{"formula": "Fe3Co4Ni", "sg": "Amm2", "xc": "rSCAN", "DOS within ~0.2 eV of EF [states/eV per atom]": 0.807, "near-EF spin polarization [%]": -68.68, "largest local spin magnetic moment μ_spin [μB]": 2.809}
{"formula": "1T-TiSSe", "xc": "DFT-LDA", "DOS within ~0.2 eV of EF [states/eV per atom]": 0.275, "mean magnitude of the group velocity on the Fermi surface [10⁵ m/s]": 3.951}
{"formula": "NbZrS2Te2", "case": "sheet", "xc": "r2SCAN+rVV10", "DOS within ~0.2 eV of EF [states/eV per atom]": 0.562}
{"formula": "Pb2CuO2Cl2", "sg": "I4/mmm", "case": "in the unit cell of Ca2CuO2Cl2", "xc": "GGA-PBE", "DOS within ~0.2 eV of EF [states/eV per atom]": 0.132}